Calculated properties

TiO2 (amorphous), reaction Ti-O + CH3OH → Ti-OCH3 + H-O of one molecule with one Ti-O bond, at the transition state for one representative 1.95 Å Ti–O bond, attacked Ti coordinated by 6 O, leaving O by 3 Ti at 107° and 135° to that bond / r2SCAN+rVV10 (remark: a learned potential made the glass; other bonds change too; the attacked bond doesn't fully break; a higher saddle may lie on the way) / Ti–O distance for the scissile bond (attacked to departing atom) 2.29 Å / distance between the attacked Ti and the O of the molecule 2.11 Å / r(O_mol···H_transferred) 1.13 Å / distance of the transferred hydrogen atom from the leaving oxygen atom 1.24 Å
SrTiO3 (amorphous), reaction Ti-O + NH3 → Ti-NH2 + H-O of one molecule with one Ti-O bond, at one 1.98 Å bond picked for a low transition state and for a low product, with the attacked Ti bonded to 5 O, and the leaving O to 3 Ti and 1 Sr at angles of 96°, 107° and 156° to the bond, in the product / r2SCAN+rVV10 (remark: a learned potential made the glass; other bonds change too; the attacked bond doesn't fully break) / Ti–O distance for the scissile bond (attacked to departing atom) 2.15 Å / distance between the attacked Ti and the N of the molecule 2.28 Å / r(N_mol···H_transferred) 2.25 Å / distance of the transferred hydrogen atom from the leaving oxygen atom 0.98 Å